Crystal & System & Method & Remark & Relative Gibbs energy of the pre-reactive complex (25 °C, separated reactants as zero) [kJ mol⁻¹] & Free energy of activation from the separated reactants to the first transition state at 25 °C (Si–F bond formation with 2 hydrogen transfers) [kJ mol⁻¹] & Gibbs free energy of the intermediate (adduct) relative to the separated reactants at 25 °C [kJ mol⁻¹] & ΔG‡ of TS2 (Si–O scission with 2 H transfers, 25 °C) measured from the separated reactants [kJ mol⁻¹] & ΔG(separated reactants → product complex) at 25 °C [kJ mol⁻¹] \\
\hline
Si–O cleavage reaction Si(CH₃)₂(OH)–OSiH₃ + HF + H₃PO₄ in water (cluster model of low-k OSG) & explicit solvation by 3 extra waters, 1 molar etchant in preassociated form, associative channel & LC-ωPBE-D3(BJ)/SMD//B3LYP-D4 & this method missed its lab check & 11.4 & 74.8 & 52.6 & 66.3 & 8.4 \\